Calculated properties

Formula, Symmetry, Case, Method, Result
Ba1 P1 Sn1, P4/nmm, -, "r2SCAN, from the elastic constants", longitudinal sound speed of a polycrystal 3.36 km/s; shear sound speed of a polycrystal 1.62 km/s; Debye temperature from the elastic constants 142 K
scandium dioxide (ScO₂), C2/m, -, r2SCAN meta-GGA, formation energy -3.14 eV/atom
Al1 N2 Y3, P6₃/mmc, (101̄1) face, r2SCAN meta-GGA, surface energy 1.24 J/m2
Ag4HgGe2S7, Cc, -, "r2SCAN, of the electrons alone, at long wavelengths", birefringence 0.139; refractive index 2.682